We ran r²SCAN with semicore states on an In atom (bonded to 5 O at 2.03 to 2.16 Å) in reduced-density amorphous InGaZnO4 (ρ = 5.53 g cm⁻³) (undefected host, quenched structure no. 8) (remark: such values missed their lab check, which had only other elements; a learned potential made the glass; the sign means little, as η is near 1) and found that its ¹¹⁵In C_Q is 210 MHz.